Simulation summary

PBE+D3(BJ) run on trigonal Hf3 S2 Se8 V2 in P3m1, +0.8% [1-100] uniaxial strain finished: mean transverse strain = -0.180 %